DFT results

crystal & case & theory & remark & σ$_{DW}$ [mJ/m²] & barrier to translate the whole wall by one step with each O remaining in its original cation tetrahedron [mJ/m²] \\
\hline
180° DW on (010) in o-ZrO$_{2}$ (Pca21) & with the tetragonal pattern reversed and the polar layers shifted by half a cell, strained across the polar axis by +3% along a and 0% along b & LDA on r2SCAN+rVV10 geometries & not checked against measurements & 298.5 & 383.4 \\